[r²SCAN-D4//ωB97X-D3(BJ)] gaseous GeFCl3, name: trichlorofluorogermane (remark: this method's mean absolute error is over its lab check's limit): vertical IE = 11.55 eV